Calculated properties

According to r2SCAN, indium fluoride (InF3) [R-3c] has a density of 4.78 g/cm³ and an energy above competing phases of -918 meV/atom. Measurements on it find a density of 4.39 g/cm³ (hexagonal, 298 K).
According to r2SCAN, NaSrIrH6 [F-43m] has a magnetic moment of 0.00 μB/atom.
According to an independent-particle absorption spectrum (r2SCAN+rVV10, shifted to HSE06's gap), Ag2Te3 [C2] (gap: HSE06, wavelength: 2000, thickness: 500) has a calculated height of the onset of absorption above the band gap of 0.26 eV, a refractive index at 2000 nm of 4.39 and a birefringence at 2000 nm of 1.957.
At the r2SCAN level, YbGa [Cmcm] shows a magnetic moment of 0.00 μB/atom.
According to r2SCAN, Li2PdH [R-3m] has a formation energy of -0.42 eV/atom.
According to r2SCAN+rVV10, LiSbS2 [Cmc21] has an energy above competing phases of 41 meV/atom.
At the r2SCAN level, Rb3Au3P2 [R-3m] shows an electronic permittivity of 6.80.
According to at 0 K, r2SCAN, silver zinc tin sulfide (Ag2ZnSnS4) [I-4] has a largest clamped Pockels coefficient r of 4.77 pm/V, a largest clamped n³r of 84.2 pm/V and a clamped n³r over the permittivity along the field in the best direction of 8.75 pm/V.